Compound	Case	Theory	Remark	0 K thermochemical threshold energy [eV]
gas-phase dissociative electron attachment e⁻ + Ta(SiMe3)Cl4 → TaCl4 + SiMe3⁻	-	B2GP-PLYP-D3(BJ)//ωB97X-D3(BJ)	not checked against measurements	1.52
gas-phase dissociative electron attachment e⁻ + SiCl(OEt) → Si(OEt)⁻ + Cl	-	CCSD(T)//ωB97X-D3(BJ)	not checked against measurements	4.18
gas-phase dissociative ionization e⁻ + ZnMe(tBu) → Zn(tBu) + CH3⁺ + 2 e⁻	-	B2GP-PLYP-D3(BJ)//ωB97X-D3(BJ)	not checked against measurements	12.65
gas-phase dissociative electron attachment e⁻ + CoH(chd) → CoH⁻ + chd	chd: 1,3-cyclohexadiene	r2SCAN-D4//ωB97X-D3(BJ)	not checked against measurements; a ground state's spin is unsure	1.32
gas-phase dissociative electron attachment e⁻ + Hf(vinyl)(OMe)3 → Hf(OMe)3 + C2H3⁻	-	r2SCAN-D4//ωB97X-D3(BJ)	not checked against measurements	3.01
gas-phase SbO⁺ production via e⁻ + SbO(OH) → SbO⁺ + OH + 2e⁻	-	PBE0-D3(BJ)//ωB97X-D3(BJ)	not checked against measurements	11.78
the gas-phase dissociative electron attachment e⁻ + AlMe(NH2) → AlMe + NH2⁻	-	B2GP-PLYP-D3(BJ)//ωB97X-D3(BJ)	not checked against measurements	2.36
dissociative attachment process e + WSF4 → F⁻ + WSF3 in the gas phase	-	r2SCAN-D4//ωB97X-D3(BJ)	not checked against measurements	2.32
the gas-phase dissociative electron attachment e⁻ + Mo(NtBu)H2 → Mo(NtBu)H⁻ + H	-	ωB97M-V//ωB97X-D3(BJ)	not checked against measurements; a ground state's spin is unsure	1.94
dissociative ionization of gaseous RhH2F into RhHF + H⁺ + 2 e⁻ by electron impact	-	CCSD(T)//ωB97X-D3(BJ)	not checked against measurements; a species has a lower, rearranged form	16.43
gas-phase dissociative electron attachment e⁻ + As(vinyl)2 → As(vinyl) + C2H3⁻	-	PBE0-D3(BJ)//ωB97X-D3(BJ)	not checked against measurements	2.55
gas-phase dissociative ionization e⁻ + BCl2(Me-amd) → BCl(Me-amd) + Cl⁺ + 2 e⁻	Me-amd: N,N'-dimethylacetamidinato	r2SCAN-D4//ωB97X-D3(BJ)	not checked against measurements	17.38
gas-phase ion-pair formation e⁻ + Si(vinyl)Cl → SiCl⁺ + C2H3⁻ + e⁻	-	PBE0-D3(BJ)//ωB97X-D3(BJ)	not checked against measurements	10.43
the gas-phase dissociative ionization e⁻ + HfCl3(OCH2CF3) → HfCl2(OCH2CF3) + Cl⁺ + 2 e⁻	-	PBE0-D3(BJ)//ωB97X-D3(BJ)	not checked against measurements	18.19
the gas-phase dissociative electron attachment e⁻ + SiH3(OCH2CF3) → SiH2(OCH2CF3)⁻ + H	-	ωB97M-V//ωB97X-D3(BJ)	not checked against measurements	2.09
the gas-phase dissociative ionization e⁻ + MoHCl2 → MoHCl + Cl⁺ + 2 e⁻	-	B2GP-PLYP-D3(BJ)//ωB97X-D3(BJ)	not checked against measurements	16.86